First-principles data

rMS-RPBEl predicts that a sheet of Ge8SeS3Te4 (remark: doubtful: it includes the strain energy of another functional's geometry) has a mixing enthalpy ΔH_mix with respect to Ge2SeTe and Ge2STe in the same 2D structure of 0.680 meV per atom. HSE gives a sheet of Ge8Se3STe4 (remark: doubtful: it includes the strain energy of another functional's geometry) a mixing enthalpy ΔH_mix with respect to Ge2SeTe and Ge2STe in the same 2D structure of -0.128 meV per atom. HSE12 predicts that a sheet of Ge4SeSTe2 (remark: doubtful: it includes the strain energy of another functional's geometry) has a mixing enthalpy ΔH_mix with respect to Ge2SeTe and Ge2STe in the same 2D structure of 0.142 meV per atom.